In4P2NSb (P3m1) was studied in r2SCAN, where its wavenumber of the lowest-lying optical phonon at the Brillouin zone centre (negative if imaginary) equals 31.18 cm⁻¹.
TaMoPt4 (Pmmm) was studied in HSE06, where its ΘD (elastic) equals 364.0 K.
rhombohedral In₅Ga₂Sb₃As₄ (R3m) (-1.2% [0001] uniaxial strain) was studied in r2SCAN, where its strain energy Es equals 1.236 meV atom⁻¹ and its uniaxial stress σ (positive in tension) equals -1.113 GPa.
CaPdO3 (Cmcm) was studied in TASK, where its calculated lowest direct band-gap energy E_dir equals 1.216 eV.
Within MS0, tetragonal cobalt aluminide (P4/mmm) is found to have a formation enthalpy of -0.70 eV/atom. In the lab, CoAl (Pm-3m) shows a formation enthalpy of -26.4 kcal/mol (298 K).
Within r²SCAN+D3(BJ)-ATM, rhombohedral calcium stannate (R3̄) ((0001) in-plane biaxial strain of -2%) is found to have an average high-frequency dielectric constant of 3.533, a long-wavelength index of refraction (isotropic average) of 1.880 and a birefringence (ne − no) of -0.058.
Within LDA+SOC, tetragonal LiIn₂AsTe₂ (I4̄m2) is found to have a single-crystal elastic constant C13 of 28.11 GPa, a single-crystal elastic constant C33 of 45.64 GPa, a single-crystal elastic constant C44 of 14.15 GPa, an isotropic Poisson ratio (VRH) of 0.327, a longitudinal wave speed cL in a polycrystal of 3.254 km/s and a transverse wave speed cT in a polycrystalline solid of 1.651 km/s.
Within LDA, rhombohedral V₆WO₁₂ (R3̄) (constrained to the In₆WO₁₂ lattice) is found to have an electronic DOS in a window of about ±0.4 eV centered on the Fermi energy of 0.806 states/eV per atom, a spin polarization near EF of 99.79 % and a largest local magnetic moment (spin contribution) of 1.986 Bohr magnetons.
tetragonal lithium zinc phosphate (I4̄) (+1% [100] uniaxial strain) was studied in r2SCAN, where its lattice constant c equals 7.367 Å, its density ρ equals 3.355 g/cm3, its mean distance to the closest neighbouring atom equals 1.667 Å, its minimum first-shell distance around Li equals 1.989 Å, its distance from Li to its farthest first-shell neighbor equals 1.993 Å and its average strain perpendicular to the loading direction equals -0.329 %.
Within r2SCAN, monoclinic Ca₂NiN₂ (C2/m) is found to have a wavenumber of the lowest-lying optical phonon at the Brillouin zone centre (negative if imaginary) of 137.2 cm⁻¹.
Within HSE06, monoclinic Zn₈AgAu (P2/m) is found to have an atomic volume of 15.7 Å³/atom.
trigonal NaLiBe₂Sb₂ (P3̄m1) was studied in PBEsol, where its wavenumber of the lowest-lying optical phonon at the Brillouin zone centre (negative if imaginary) equals 50.42 cm⁻¹.